Computed values

At the r2SCAN+rVV10 level, ZnGa2Te2Se2 (C2) shows a bulk elastic modulus of 42 GPa. According to r2SCAN+rVV10, Sr8AuN4 (R-3m) has a bulk elastic modulus of 35 GPa. According to r2SCAN meta-GGA, Hf2TiNiIr2Al3 (Amm2) has a bulk elastic modulus of 178 GPa. According to r2SCAN meta-GGA, Nb12MoO33 (P1) has a bulk elastic modulus of 170 GPa.